GGA-PBEsol gives ordered Si1.5Ge0.5C (No. 156) (at 5 GPa) a relative volume variation of -3.348 %. GGA-PBEsol predicts that MgZnAsF (No. 156) (at 4 GPa) has a relative volume variation of -7.336 %.